Simulation summary

Formula	Space group	System	Method	Remark	Lowest optical phonon frequency at Γ (imaginary shown as negative) [cm^-1]
titanium sulfide (TiS2)	R3m	at the lattice parameters of TiSe2	HSE06+D3(BJ)	-	113.5
ordered Ge0.25Sn0.625Si0.125	Cmm2	+3% biaxial (001) strain at constant perpendicular cell length	GFN1-xTB (tight binding)	doubtful: it relaxed to a cell whose proportions differ from the given one's by over 8%	32.86
Mo6B3C	Amm2	-1.5% biaxial strain in the (001) plane	r2SCAN meta-GGA	-	128.3
AlP	P42/mnm	-	sX-LDA	-	47.32